Within HSE06 hybrid DFT, hexagonal Zr4SiC2P (P-6m2) is found to have an energy of formation of -1.07 eV per atom.
Within DFT (PBEsol), rhombohedral La2Rh3Ni (R-3m) is found to have an elastic constant C33 of 228.0 GPa, an elastic constant C44 of 34.96 GPa, a Poisson's ratio (Hill average) of 0.360, a longitudinal speed of sound in a polycrystal of 4.492 km/s, a transverse speed of sound in a polycrystal of 2.103 km/s and an elastic Debye temperature of 271.5 K.
cubic Ti2PdAg (Fm-3m) (at the lattice parameters of Sc2PdAg) was studied in vdW-DF2, where its net moment equals 0.59 μB per atom.
tetragonal Ta3In (P4/mmm) was studied in PET-MAD-S 1.6 (machine-learned potential), where its volume equals 18.7 Å³ per atom.
tetragonal ReFe4 (I4/mmm) was studied in DFT (PBEsol), where its volume equals 11.7 Å³ per atom.
MgCdSe2 (R3m) (-3.6% uniaxial strain along [0001]) was studied in r2SCAN meta-GGA, where its energy relative to the unstrained cell equals 6.980 meV/atom and its uniaxial stress, positive in tension equals -2.129 GPa.
Within PET-OMat-S (machine-learned potential), monoclinic Ac2AlInTe4 (Pm) is found to have an energy of formation of -1.06 eV per atom.
Within SevenNet-0 (machine-learned potential), hexagonal MnIn (P6/mmm) (uniaxial strain ε = -2% along [11-20]) is found to have a volume of 19.6 Å³ per atom.